Q: What does r²SCAN-D4//ωB97X-D3(BJ) give for the gas-phase dissociative electron attachment e⁻ + Y(vinyl)Cl2 → Y(vinyl)Cl + Cl⁻ (remark: not checked against measurements)?
A: The minimum energy thermochemically required for the reaction at 0 K is 1.81 eV.

Q: What does PBE0-D3(BJ)//ωB97X-D3(BJ) give for the gas-phase dissociative ionization e⁻ + InCl2(OtBu) → InCl(OtBu)⁺ + Cl + 2 e⁻ (remark: not checked against measurements)?
A: The minimum energy thermochemically required for the reaction at 0 K is 11.04 eV.

Q: What does CCSD(T)//ωB97X-D3(BJ) give for O⁺ fragment ion production via e⁻ + GeO(OH) → Ge(OH) + O⁺ + 2e⁻ in the gas phase (remark: not checked against measurements)?
A: The minimum energy thermochemically required for the reaction at 0 K is 17.63 eV.

Task: estimate the CCSD(T)//ωB97X-D3(BJ) result for the gas-phase dissociative ionization e⁻ + EtCHO → CH3CHCHO⁺ + H + 2 e⁻ (parent molecule: propanal).
Answer: minimum energy thermochemically required for the reaction at 0 K 12.53 eV

Q: What does B2GP-PLYP-D3(BJ)//ωB97X-D3(BJ) give for dissociative ionization of gas-phase CClBr$_{2}$I by electron impact to give CBr$_{2}$I⁺ + Cl + 2e⁻ (remark: this method's mean absolute error is over its lab check's limit)?
A: The minimum energy thermochemically required for the reaction at 0 K is 10.41 eV.

Q: What does B2GP-PLYP-D3(BJ)//ωB97X-D3(BJ) give for the gas-phase ion-pair formation e⁻ + BH3(py) → BH2(py)⁺ + H⁻ + e⁻ (py: pyridine) (remark: not checked against measurements)?
A: The minimum energy thermochemically required for the reaction at 0 K is 8.38 eV.

Task: estimate the r²SCAN-D4//ωB97X-D3(BJ) result for dissociative electron attachment to gas-phase Si(O)H yielding SiO⁻ + H (remark: not checked against measurements).
Answer: minimum energy thermochemically required for the reaction at 0 K 0.89 eV

Q: What does ωB97M-V//ωB97X-D3(BJ) give for the electron-impact fragmentation of GeCl$_{2}$(OH$_{2}$) gas into the anion GeCl$_{2}$⁻ and the cation H$_{2}$O⁺ (remark: not checked against measurements)?
A: The minimum energy thermochemically required for the reaction at 0 K is 11.61 eV.

Q: What does CCSD(T)//ωB97X-D3(BJ) give for the reaction ReS3(g) + e⁻ → ReS2⁻(g) + S(g) (remark: not checked against measurements; some of this molecule's thresholds have a large triples correction)?
A: The minimum energy thermochemically required for the reaction at 0 K is 2.33 eV.

Q: What does r²SCAN-D4//ωB97X-D3(BJ) give for the gas-phase electron-impact dissociative ionization e + Ta(OH)$_{3}$ → Ta(OH)$_{2}$⁺ + OH + 2e (remark: not checked against measurements; a ground state's spin is unsure)?
A: The minimum energy thermochemically required for the reaction at 0 K is 12.02 eV.

Q: What does PBE0-D3(BJ)//ωB97X-D3(BJ) give for neutral pyridine loss from gaseous HfCl$_{4}$(py) upon electron attachment to give HfCl$_{4}$⁻ (py: pyridine) (remark: not checked against measurements)?
A: The minimum energy thermochemically required for the reaction at 0 K is -0.14 eV.

Q: What does B2GP-PLYP-D3(BJ)//ωB97X-D3(BJ) give for the gas-phase dissociative ionization e⁻ + TaCl5(NCMe) → TaCl5⁺ + MeCN + 2 e⁻ (NCMe: acetonitrile) (remark: not checked against measurements)?
A: The minimum energy thermochemically required for the reaction at 0 K is 11.18 eV.

Task: estimate the B2GP-PLYP-D3(BJ)//ωB97X-D3(BJ) result for the gas-phase dissociative electron attachment e⁻ + SbH2(OMe) → SbH(OMe)⁻ + H (remark: not checked against measurements).
Answer: minimum energy thermochemically required for the reaction at 0 K 1.50 eV

Q: What does r²SCAN-D4//ωB97X-D3(BJ) give for the AlCl2 + F⁺ + 2e⁻ channel in the electron ionization of gas-phase AlFCl2 (remark: not checked against measurements)?
A: The minimum energy thermochemically required for the reaction at 0 K is 23.98 eV.

Task: estimate the B2GP-PLYP-D3(BJ)//ωB97X-D3(BJ) result for dissociative electron attachment to gas-phase ReO$_{2}$Cl$_{3}$ yielding ReO$_{2}$Cl$_{2}$⁻ + Cl (remark: not checked against measurements).
Answer: minimum energy thermochemically required for the reaction at 0 K -0.59 eV

Task: estimate the r²SCAN-D4//ωB97X-D3(BJ) result for the gas-phase dissociative ionization e⁻ + SiH2Et2 → SiHEt2 + H⁺ + 2 e⁻ (remark: not checked against measurements).
Answer: minimum energy thermochemically required for the reaction at 0 K 17.37 eV

Task: estimate the ωB97M-V//ωB97X-D3(BJ) result for the Ba⁺ + O⁻ ion-pair channel in gas-phase electron–BaO collisions (remark: not checked against measurements).
Answer: minimum energy thermochemically required for the reaction at 0 K 9.33 eV

Task: estimate the B2GP-PLYP-D3(BJ)//ωB97X-D3(BJ) result for the gas-phase ion-pair formation e⁻ + W(CO)4(SMe2) → W(CO)3(SMe2)⁻ + CO⁺ + e⁻ (remark: not checked against measurements).
Answer: minimum energy thermochemically required for the reaction at 0 K 14.76 eV

Q: What does CCSD(T)//ωB97X-D3(BJ) give for dissociative ionization of gas-phase AsF$_{3}$ by electron impact to give AsF$_{2}$⁺ + F + 2e⁻ (remark: not checked against measurements)?
A: The minimum energy thermochemically required for the reaction at 0 K is 14.06 eV.

Q: What does B2GP-PLYP-D3(BJ)//ωB97X-D3(BJ) give for the gas-phase dissociative electron attachment e⁻ + SiCl3(dmp) → SiCl3 + dmp⁻ (dmp: 3-dimethylaminopropyl) (remark: not checked against measurements)?
A: The minimum energy thermochemically required for the reaction at 0 K is 3.97 eV.

Q: What does PBE0-D3(BJ)//ωB97X-D3(BJ) give for the gas-phase dissociative ionization e⁻ + ClOF → ClO⁺ + F + 2 e⁻ (remark: not checked against measurements)?
A: The minimum energy thermochemically required for the reaction at 0 K is 12.30 eV.

Q: What does PBE0-D3(BJ)//ωB97X-D3(BJ) give for the gas-phase dissociative electron attachment e⁻ + WF2(NH2) → WF(NH2)⁻ + F (remark: not checked against measurements; a ground state's spin is unsure)?
A: The minimum energy thermochemically required for the reaction at 0 K is 4.88 eV.

Q: What does PBE0-D3(BJ)//ωB97X-D3(BJ) give for the gas-phase dissociative electron attachment e⁻ + PH2(NHtBu) → PH2⁻ + NHtBu (remark: not checked against measurements)?
A: The minimum energy thermochemically required for the reaction at 0 K is 1.81 eV.

Task: estimate the CCSD(T)//ωB97X-D3(BJ) result for Cl⁺ fragment ion production via e⁻ + BCl(OH)$_{2}$ → B(OH)$_{2}$ + Cl⁺ + 2e⁻ in the gas phase (remark: not checked against measurements).
Answer: minimum energy thermochemically required for the reaction at 0 K 18.09 eV

Q: What does PBE0-D3(BJ)//ωB97X-D3(BJ) give for the gas-phase DEA reaction SeCl$_{3}$ + e⁻ → SeCl$_{2}$ + Cl⁻ (remark: not checked against measurements)?
A: The minimum energy thermochemically required for the reaction at 0 K is -2.23 eV.

Task: estimate the r²SCAN-D4//ωB97X-D3(BJ) result for the neutral Cl loss channel in DEA to gaseous GaCl(NH$_{3}$) leaving Ga(NH$_{3}$)⁻ as a loosely bound complex (remark: not checked against measurements).
Answer: minimum energy thermochemically required for the reaction at 0 K 4.58 eV

Task: estimate the CCSD(T)//ωB97X-D3(BJ) result for the gas-phase ion-pair formation e⁻ + MnOCl → MnO⁺ + Cl⁻ + e⁻ (remark: not checked against measurements).
Answer: minimum energy thermochemically required for the reaction at 0 K 8.86 eV

Q: What does PBE0-D3(BJ)//ωB97X-D3(BJ) give for dissociative electron attachment to gas-phase ScI$_{2}$ yielding ScI⁻ + I (remark: not checked against measurements)?
A: The minimum energy thermochemically required for the reaction at 0 K is 2.43 eV.

Task: estimate the r²SCAN-D4//ωB97X-D3(BJ) result for the gas-phase dissociative ionization e⁻ + RuCpMe(CO) → RuCp(CO) + CH3⁺ + 2 e⁻ (remark: not checked against measurements).
Answer: minimum energy thermochemically required for the reaction at 0 K 12.55 eV

Q: What does CCSD(T)//ωB97X-D3(BJ) give for the gas-phase dissociative ionization e⁻ + SnO(OH)2 → SnO(OH) + OH⁺ + 2 e⁻ (remark: not checked against measurements)?
A: The minimum energy thermochemically required for the reaction at 0 K is 16.06 eV.

Q: What does ωB97M-V//ωB97X-D3(BJ) give for the gas-phase dissociative ionization e⁻ + Sb(vinyl)Cl2 → Sb(vinyl)Cl + Cl⁺ + 2 e⁻ (remark: not checked against measurements)?
A: The minimum energy thermochemically required for the reaction at 0 K is 16.33 eV.

Task: estimate the B2GP-PLYP-D3(BJ)//ωB97X-D3(BJ) result for F⁺ fragment ion production via e⁻ + WOF$_{4}$ → WOF$_{3}$ + F⁺ + 2e⁻ in the gas phase (remark: not checked against measurements).
Answer: minimum energy thermochemically required for the reaction at 0 K 22.96 eV